Task: estimate the DFT-PBE result for cobalt chromate (CoCrO$_{4}$) (I$\bar{4}$).
Answer: calculated bandgap energy 0.00 eV

Task: estimate the r2SCAN with spin-orbit coupling, self-consistent result for Ba$_{2}$MnTeO$_{6}$ (Fm$\bar{3}$m).
Answer: MAE per unit volume K in r2SCAN with self-consistent spin-orbit coupling -0.08 MJ/m³ and magnetocrystalline anisotropy energy (MAE) per magnetic atom from self-consistent r²SCAN calculations -0.068 meV